* gaseous Pt(CO)3(NMe3), name: tricarbonyl(trimethylamine)platinum: binary-encounter-Bethe (BEB) theory on Hartree-Fock orbitals with an ωB97M-V threshold (remark: not checked against measurements) total electron-impact ionization cross section at 8 eV 0.00675 Å², total electron-impact ionization cross section at 10 eV 0.451 Å², total electron-impact ionization cross section at 12 eV 1.23 Å², total electron-impact ionization cross section at 15 eV 2.86 Å², total electron-impact ionization cross section at 20 eV 6.88 Å², total electron-impact ionization cross section at 30 eV 14.4 Å²
* V_N near the Al2SiO5/GaN(0001) interface, 6.2 Å into the GaN from interface 2, the N face, (000-1), of GaN against Al2SiO5, at a site bonded to 4 Ga, Fermi level at the VBM of GaN, against N2 molecules: r²SCAN (remark: one site in one model; not checked against measurements) formation energy (charge +3) 2.12 eV, formation energy (charge +2) 2.03 eV, formation energy (charge +1) 1.87 eV, formation energy (charge 0) 4.19 eV, formation energy (charge -1) 6.68 eV
* hydroxylated anatase TiO2(001) (4.7 terminal OH nm⁻²), reaction O-H* + SiH2(NEt2)2 → O-SiH2(NEt2)* + HNEt2 (first ligand exchange), 1.28 nm² cell: RPBE//r²SCAN+rVV10 (remark: not checked against measurements) reaction energy (from the separated reactants to the separated products) -0.57 eV, reaction energy (from the separated reactants to the adsorbed products, before desorption) -0.03 eV, desorption energy of the gaseous product -0.54 eV
* gas-phase adduct of MoCl4 with Si2Cl6 preceding the silylation step that forms Mo(SiCl3)Cl3 and SiCl4, triplet: r²SCAN-D4//ωB97X-D3(BJ) (remark: not checked against measurements) enthalpy at 298 K relative to the separated reactants -3.6 kJ/mol
* cassiterite (SnO2), point defect Cd_Sn, charge 0, spin 1, about D2h symmetry, nucleus: Sn with 6 O at 2.04 to 2.07 Å, 2.04 Å from the atom with the most spin, mean of 2 alike: r²SCAN on HSE06 geometries net spin on the atom (in its Voronoi cell) -0.004 electrons
* hydroxylated monoclinic HfO2(-111), with 2.3 terminal OH and 2.3 bridging OH per nm², reaction O-H* + InCl3 → O-InCl2* + HCl (first ligand exchange), 1.31 nm² cell: r²SCAN+rVV10 (remark: this method missed its lab check on barriers; no saddle was found) activation barrier (from the adsorbed state) 2.23 eV
* Sn-substituted InAlP2 (P-4m2, 12.5% of the In sublattice, dopant concentration 1.4×10²¹ cm⁻³), ordered alloy, periodic array of neutral dopants, at the undoped r2SCAN lattice, no spin-orbit coupling: HSE06 on r²SCAN geometries (remark: not checked against measurements) computed mean energy of the majority-spin Sn s level in the gap (above the valence band edge) 2.16 eV, computed bottom of the majority-spin Sn s level in the gap (above the valence band edge) 2.06 eV, computed top of the majority-spin Sn s level in the gap (above the valence band edge) 2.23 eV, filling of the majority-spin Sn s level in the gap 99 %, share on Sn of the majority-spin Sn s level in the gap 29 %
* 3C-SiC (F-43m), W on Si's site, 3C polytype, charge +1, spin 1/2, about D2d symmetry, nucleus: Si with 4 C at 1.87 to 1.90 Å, 3.13 Å from the atom with the most spin, mean of 8 alike: r²SCAN on HSE06 geometries net spin on the atom (in its Voronoi cell) 0.018 electrons